Calculated properties

a-InGaZnO4 obtained at a quenching rate of 3 K ps⁻¹, In atom (bonded to 5 O at 2.05 to 2.31 Å), pristine, quenched model 1
functional: HSE06 on r²SCAN geometries
remark: such values missed their lab check, which had only other elements; a learned potential made the glass; the sign means little, as η is near 1
¹¹⁵In nuclear quadrupole coupling constant (C_Q): -289 MHz